Calculated properties

PBEsol run on cubic ruthenium monosilicide in Pm-3m, no. 221, random distribution of silicon vacancies, 6.1 per 100 lattice sites, or 12% of the Si sites finished: typical Si–Si NN distance = 2.86 Å, typical dNN(Si→Ru) = 2.43 Å, typical Ru–Ru NN distance = 2.85 Å
ωB97M-V/SMD//B3LYP-D4 run on Si-C bond breaking by aqueous F⁻ etchant on SiC or SiCO (both represented by the Si(CH2SiH3)F2-CH2SiH3 cluster), 3 further explicit waters, etchant at 1 mol/L, associative path (remark: this method missed its lab check; the change with temperature is unreliable; B3LYP-D4 and ωB97M-V disagree, so the saddle may be misplaced) finished: Gibbs energy of activation at 80 °C taken as the largest increase from the reactants or any preceding minimum = 171.2 kJ/mol, log10 of the per-bond transition state theory rate in s⁻¹ at 80 °C in 1 M etchant = -12.5
PBEsol run on single iridium adatom at a close-packed step of Mo(110) finished: adatom energy at the step bottom relative to the terrace = -0.419 eV
r2SCAN+rVV10 run on Pca21-phase Hf0.5Zr0.5O2 with germanium on 3.12% of its cation sites and charge-uncompensated vacancies on 3.12% of its O sites, stress-free, one quasi-random Zr16Hf15GeO62 cell, uniform polarization reversal with the polar and spacer layers swapping roles (remark: not checked against measurements) finished: end-point energy difference of the switching path (final minus initial) at fixed dopant arrangement = -0.5 meV per formula unit, spontaneous polarization Ps (half the switched charge along c) = 49.8 μC/cm2